DFT results

DFT (r2SCAN) run on interstitial nitrogen at the coincidence-lattice interface between Si-terminated CoSi2(111) and Si-terminated 3C-SiC(111), interfacial solute density of one atom per 1.10 nm², 9:13 surface cells in coincidence at 13.9°, SiC side strained by 1.5% and 1.5% (remark: not checked against measurements; an idealized interface, with no sites tried inside the SiC) finished: segregation energy from its most stable form, which pushes one Co off its site into an interstice, in bulk CoSi2 (negative if bound) (most stable site) = -1.97 eV